Crystal  Symmetry  Method  Inverse range of the screening [Å⁻¹]
rhombohedral BiInTe3 (bismuth indium telluride)  R3m  a fit to the RPA's screening (on r2SCAN's bands)  1.16
orthorhombic KBrCl2  Pbca  a fit to the RPA's screening (on r2SCAN's bands)  1.23
SnMoO4  I41/a  a fit to the RPA's screening (on r2SCAN's bands)  1.31
monoclinic NaH3SSe  P2_1  a fit to the RPA's screening (on r2SCAN's bands)  1.13
NaI  P63/mmc  a fit to the RPA's screening (on r2SCAN's bands)  1.13
rhombohedral Tl2PdBr6 (thallium palladium bromide)  R-3  a fit to the RPA's screening (on r2SCAN's bands)  1.18
rhombohedral SrBaSeS  R3m  a fit to the RPA's screening (on r2SCAN's bands)  1.21
zinc blende BP  F-43m  a fit to the RPA's screening (on r2SCAN's bands)  1.41
Ga3AsSe2  P3m1  a fit to the RPA's screening (on r2SCAN's bands)  1.20
chalcopyrite CdSiAs2  -  a fit to the RPA's screening (on r2SCAN's bands)  1.20
orthorhombic Sr2SnS4 (strontium tin sulfide)  Ama2  a fit to the RPA's screening (on r2SCAN's bands)  1.24
orthorhombic BiSrO2Br  Cmcm  a fit to the RPA's screening (on r2SCAN's bands)  1.27
tetragonal GaAgS2  -  a fit to the RPA's screening (on r2SCAN's bands)  1.26
trigonal BaGaSnH (barium gallium tin hydride)  P-3m1  a fit to the RPA's screening (on r2SCAN's bands)  1.16
orthorhombic ZnAg2TeI2  Pmn2_1  a fit to the RPA's screening (on r2SCAN's bands)  1.18
trigonal Ca2SBr2  P-3m1  a fit to the RPA's screening (on r2SCAN's bands)  1.24